Computed values

Compound  Case  Theory  Remark  Result
amorphous form of InGaZnO4  O atom (neighbours Zn at 1.89 Å (which has 4 O), Zn at 1.91 Å (4 O), In at 2.11 Å (6 O)), defect-free, quenched sample 4, 1 eV broadening, energy scale calibrated to ZnO's measured peak  LAK with a full core hole on r2SCAN geometries  such values missed their lab check; a learned potential made the glass  O K-edge absorption onset at a cross section of 0.25 Mb 531.50 eV; O K-edge XAS centroid (528–548 eV) 538.13 eV; location of the 1st of 3 maxima in the O K-edge absorption cross-section 534.2 eV; O K-edge NEXAFS peak energy (2nd peak out of 3) 535.8 eV; position of the 3rd of 3 oxygen K-edge X-ray absorption peaks 544.2 eV
amorphous oxide of In and Ga in the atomic ratio 1:1  O atom (of a hydroxyl; neighbours Ga at 2.04 Å (which has 5 O), In at 2.09 Å (6 O); H at 0.982 Å; 0.98 Å from the defect) at interstitial H (charge +1; as a hydroxyl; nearest metals In at 2.7 Å, Ga at 2.7 Å, In at 2.7 Å, Ga at 2.8 Å and In at 2.9 Å), 1 eV broadening, energy scale calibrated to ZnO's measured peak  r2SCAN with a full core hole  such values missed their lab check; a learned potential made the glass; includes a lasting rearrangement of the glass  O K-edge absorption onset at a cross section of 0.25 Mb 533.00 eV; O K-edge XAS centroid (528–548 eV) 539.70 eV; location of the 1st of 3 maxima in the O K-edge absorption cross-section 533.9 eV; O K-edge NEXAFS peak energy (2nd peak out of 3) 536.9 eV; position of the 3rd of 3 oxygen K-edge X-ray absorption peaks 538.9 eV
amorphous phase of In-Ga-Zn-O with 3:1:2 cation stoichiometry  O atom (neighbours In at 2.06 Å (which has 5 O), In at 2.08 Å (6 O), In at 2.10 Å (6 O)), defect-free, quenched sample 4, rearranged to a lower form, 1 eV broadening, energy scale calibrated to ZnO's measured peak  LAK with a full core hole on r2SCAN geometries  such values missed their lab check; a learned potential made the glass  O K-edge absorption onset at a cross section of 0.25 Mb 531.06 eV; O K-edge XAS centroid (528–548 eV) 538.33 eV; location of the 1st of 3 maxima in the O K-edge absorption cross-section 533.3 eV; O K-edge NEXAFS peak energy (2nd peak out of 3) 537.2 eV; position of the 3rd of 3 oxygen K-edge X-ray absorption peaks 546.6 eV
amorphous phase of In-Ga-Zn-O with 10:1:1 cation stoichiometry  O atom (neighbours Ga at 1.87 Å (which has 4 O), In at 2.11 Å (5 O), In at 2.22 Å (5 O)), defect-free, quenched sample 1, 1 eV broadening, energy scale calibrated to ZnO's measured peak  r2SCAN with half a core hole  such values missed their lab check; a learned potential made the glass  O K-edge absorption onset at a cross section of 0.25 Mb 531.55 eV; O K-edge XAS centroid (528–548 eV) 538.31 eV; location of the 1st of 3 maxima in the O K-edge absorption cross-section 533.2 eV; O K-edge NEXAFS peak energy (2nd peak out of 3) 535.3 eV; position of the 3rd of 3 oxygen K-edge X-ray absorption peaks 541.0 eV
amorphous phase of In-Ga-Zn-O with 1:3:6 cation stoichiometry  O atom (of a hydroxyl; neighbours Zn at 1.97 Å (which has 4 O), In at 2.14 Å (5 O); H at 0.970 Å; 0.97 Å from the defect) at interstitial H (charge +1; as a hydroxyl; nearest metals Zn at 2.5 Å, Zn at 2.5 Å, In at 2.7 Å, Ga at 2.9 Å and Zn at 3.0 Å), 1 eV broadening, energy scale calibrated to ZnO's measured peak  r2SCAN with half a core hole  such values missed their lab check; a learned potential made the glass; the structure isn't a minimum in HSE06  O K-edge absorption onset at a cross section of 0.25 Mb 533.40 eV; O K-edge XAS centroid (528–548 eV) 539.72 eV; location of the 1st of 2 maxima in the O K-edge absorption cross-section 536.2 eV; O K-edge NEXAFS peak energy (2nd peak out of 2) 538.9 eV